First-principles data

Q: What does GGA-PBEsol give for migration of gallium in the plane of the coincidence interface between Rh(111) and the Ti-terminated (111) face of TiN (periodic interface cell with 16:13 surface cells, 13.9° between the lattices, TiN strain -0.4% × -0.4%) (remark: the same calculation in r2SCAN missed its lab check; an idealized interface)?
A: The energy of the substitutional Ga above the most stable state of Ga there is 0.00 eV.

Task: estimate the RPBE result for interfacial diffusion of Ga at the Rh(111)/α-Al2O3(0001) coincidence interface with Al termination (periodic interface cell with 3:1 surface cells, 30° between the lattices, Al2O3 strain -2.2% × -2.2%) (remark: the same calculation in r2SCAN missed its lab check; an idealized interface; the cell's two interfaces act on each other across the thin layer).
Answer: energy of the substitutional Ga above the most stable state of Ga there 0.00 eV and energy of the pair of substitutional Ga and a vacancy on Rh sites above the most stable state of Ga there 0.32 eV